We ran DFT (PBE) on a sheet of LuNbSe4 (+1.5% in-plane uniaxial strain perpendicular to the shortest lattice vector) and found that its vacuum work function is 5.7 eV.
When a sheet of AsNbSe4 (in the AsNbS4 lattice) is calculated with DFT (PBEsol) (remark: doubtful), the vacuum work function is 5.1 eV.
We ran DFT (PBEsol) on a sheet of TaWSe4 (biaxial strain ε∥ = +2.25%) and found that its vacuum work function is 5.4 eV.
We ran AM05 on a sheet of TaSe2 (tantalum diselenide) and found that its vacuum work function is 5.5 eV.